scission of SiH3CH3* into CH3* and SiH3* on Si-terminated MoSi2 (112) in its tetragonal form, precovered with 2.4 (CH3)3CN per nm², lateral cell area: 1.65 nm²; harmonic transition-state theory on r2SCAN+rVV10//rev-vdW-DF2 (remark: the same calculation in rev-vdW-DF2 missed its lab check on clean surfaces' barriers; a structure isn't fully relaxed; the barrier may be too low, as DFT didn't follow the whole path); log10 k_f(200 °C) in s⁻¹ -6.5; log10 k_f(300 °C) in s⁻¹ -3.1; log10 k_f(400 °C) in s⁻¹ -0.7; log₁₀(k_−1/s⁻¹), reverse step, per site with θ = 1 for each reacting adsorbate, T = 300 °C -5.9; log10 γ (reaction probability per gas-phase collision with the surface, no blocking by the layer, 300 °C) -15.8
baddeleyite (zirconium dioxide), substitutional niobium on the zirconium site, net spin moment: 0 μB for charge +1, 1 μB for charge 0; HISS (remark: such barriers missed their lab check, and real ones can be far lower); classical barrier to electron trapping by the defect in charge state +1, from configuration-coordinate curves 0.23 eV; Marcus barrier for electron capture in charge state +1 0.22 eV
Si-O bond breaking by HF2⁻(aq) in SiO2 modeled as a Si(OH)3-OSi(OSiH3)3 cluster, microsolvated by 3 extra waters, 1 mol/L etchant, associative route; ωB97M-V/SMD//B3LYP-D4 (remark: this method missed its lab check); activation free energy at 25 °C (largest rise from the reactants or any earlier minimum) 47.8 kJ/mol; log10 of the Eyring rate constant per bond (s⁻¹) at 25 °C and 1 M etchant 4.4; log_10 of the second-order transition-state theory rate constant per bond in M⁻¹ s⁻¹ (25 °C, dilute limit) 4.4
Co 5-mer on Si(111) with a complete CH3 termination of one CH3 on every top Si atom; r2SCAN+rVV10 (remark: this method missed its lab check; reactions weren't searched for, so a lower one may exist); energy of the configuration with broken surface bonds relative to the lowest-energy intact one 2.98 eV